Calculated properties

Q: What does r2SCAN give for Sc2PdAl3 in P63/mmc?
A: The on-site magnetic moment m_Sc is 0.31 μB and the on-site magnetic moment m_Pd is 0.05 μB.

Task: estimate the r2SCAN result for C2Gd2Re in Pnma, no. 62.
Answer: plasma energy 1.73 eV, root-mean-square Fermi velocity 3.24 ×10⁵ m/s, product of electrical resistivity ρ and carrier mean free path λ 57.0 ×10⁻¹⁶ Ω m², ω_p,min 1.34 eV, ħω_p (max) 1.93 eV and ρ_0λ along the best axis 46.5 ×10⁻¹⁶ Ω m²

Q: What does r²SCAN+rVV10 give for NSSb in P2_1/c, no. 14?
A: The elastic constant C44 is 16.4 GPa, the elastic constant C55 is 1.7 GPa, the elastic constant C66 is 1.0 GPa, the elastic constant C15 is 0.8 GPa, the elastic constant C25 is -1.8 GPa and the elastic constant C35 is -3.4 GPa.

Task: estimate the r2SCAN result for B6EuNi12 in R-3m, no. 166.
Answer: largest magnetic moment from the spin density integrated over an atomic sphere 6.67 μB

Task: estimate the r2SCAN result for La6SbSi2 in Immm, no. 71.
Answer: DOS at the Fermi level (SOC included) 0.72 per eV per atom

Task: estimate the r2SCAN result for BMo2Ru6 in Fm-3m, no. 225.
Answer: formation enthalpy -0.09 eV per atom

Q: What does r²SCAN+rVV10 give for C10H6Cl6CuN2 in C2/c, no. 15?
A: The EFG V_zz (Cu) is -9.07 ×10²¹ V/m², the asymmetry parameter η of the Cu EFG tensor is 0.40, the Cu NQCC (absolute value) is 48.3 MHz, the highest Cu NQR frequency is 24.8 MHz, the EFG V_zz (N) is -5.23 ×10²¹ V/m² and the asymmetry parameter η of the N EFG tensor is 0.25.

Q: What does r2SCAN give for La2Ni2Cu in P4/mbm?
A: The Ni NQCC (absolute value) is 20.6 MHz, the highest Ni NQR frequency is 10.3 MHz, the EFG V_zz (Cu) is 3.23 ×10²¹ V/m², the asymmetry parameter η of the Cu EFG tensor is 0.00, the Cu NQCC (absolute value) is 17.2 MHz and the highest Cu NQR frequency is 8.59 MHz.

Task: estimate the r²SCAN+rVV10 result for Ba2Br6Pd in P2_1/c, no. 14.
Answer: atomic volume 32.1 Å3/atom

Task: estimate the r2SCAN result for Ir2Ni in P-3m1, no. 164.
Answer: net spin moment 0.00 μ_B/atom

Task: estimate the r2SCAN result for AlCTi2V in P4/mmm, no. 123.
Answer: plasma energy 1.24 eV, root-mean-square Fermi velocity 1.89 ×10⁵ m/s, product of electrical resistivity ρ and carrier mean free path λ 65.8 ×10⁻¹⁶ Ω m², ω_p,min 1.06 eV, ħω_p (max) 1.54 eV and ρ_0λ along the best axis 39.5 ×10⁻¹⁶ Ω m²

Q: What does r²SCAN+U+rVV10 give for CrF6InSb in P1, no. 1?
A: The Weiss temperature is 1.4 K.